First-principles data

We ran transition-state theory on r2SCAN+rVV10 on the reaction SiHCl2* → SiCl2* + H* (decomposition of an adsorbed fragment; the group's H moves to a surface Si atom that is three or more bonds from its site, and its Si atom bonds to a surface Si atom that is two bonds from its site) at the two atoms of one dimer (Si-SiHCl2 and Si-H) on otherwise adsorbate-free Si(001)-(2×1) (2.36 nm² cell) (remark: this method missed its lab check on barriers; a lower path may exist) and found that its log10 of the rate constant in s⁻¹ from the start of the path at 400 °C is 1.1, its log10 of the rate constant in s⁻¹ from the start of the path at 600 °C is 3.6, its log10 of the rate constant in s⁻¹ from the start of the path at 800 °C is 5.2 and its log10 of the rate constant in s⁻¹ from the start of the path at 1000 °C is 6.4.